(101) face of α-cristobalite (SiO<sub>2</sub>) bearing 4.9 single silanols (≡Si–OH) per square nanometre, reaction O-W(NtBu)2(NMe2)* + N2H4 → O-W(NtBu)2(NHNH2)* + HNMe2 (co-reactant's ligand exchange; following O-H* + W(NtBu)2(NMe2)2 → O-W(NtBu)2(NMe2)* + HNMe2; the grafted W is bonded to one O of the surface), slab area 1.63 nm² per cell by r2SCAN+rVV10 => ZPE correction to the activation energy relative to the adsorbed state -0.15 eV, zero-point energy of the transition state relative to that of the isolated reactants -0.05 eV, ZPE(adsorbed pre-reaction complex) − ZPE(separated reactants) 0.10 eV, zero-point energy correction to the reaction energy (separated reactants to separated products) 0.00 eV
Ge(100)-(2×1), with one H on each dimer atom, etch step (*Ge)2(*GeH)Ge• + HCl(g) → (*Ge)2(*GeH)GeCl + H(g) (the dangling bond taking Cl from HCl), 1.28 nm² cell by r2SCAN+rVV10 => zero-point energy correction to the barrier relative to the adsorbed reactant -0.15 eV, ZPE(TS) − ZPE(separated reactants) -0.13 eV, zero-point energy term in the adsorption energy of the pre-reaction complex 0.02 eV, zero-point energy correction to the reaction energy from separated reactants to separated products -0.15 eV
adatom-reconstructed clean Si(111)-2×2, reaction SiH2Br2(g) → SiH2Br* + Br* (dissociative adsorption; SiH2Br goes to the Si rest atom and Br to the Si adatom) at an adatom and the nearest rest atom (bare Si and bare Si), periodic surface cell, 1.54 nm² by r2SCAN+rVV10 => ZPE correction to the activation barrier, relative to the adsorbed state -0.03 eV, ΔZPE of the transition state relative to the separated reactants -0.02 eV, ZPE shift of the initial-state adsorption energy (before reaction) 0.01 eV, zero-point correction to ΔE<sub>rxn</sub>, from the separated reactants to the product 0.03 eV